DFT (r2SCAN) predicts that Sr3In4Pb (Cmcm) has a plasma frequency of 1.79 eV, a rms Fermi velocity of 4.75 ×10⁵ m/s, a resistivity times mean free path of 79.8 ×10⁻¹⁶ Ω m², a lowest plasma frequency of 1.32 eV, a highest plasma frequency of 2.31 eV and a resistivity times mean free path along best axis of 53.2 ×10⁻¹⁶ Ω m². DFT (r2SCAN) predicts that LiCeCu2P2 (P-3m1) has a plasma frequency of 1.19 eV, a rms Fermi velocity of 1.79 ×10⁵ m/s, a resistivity times mean free path of 115 ×10⁻¹⁶ Ω m², a lowest plasma frequency of 1.01 eV, a highest plasma frequency of 1.48 eV and a resistivity times mean free path along best axis of 92.8 ×10⁻¹⁶ Ω m².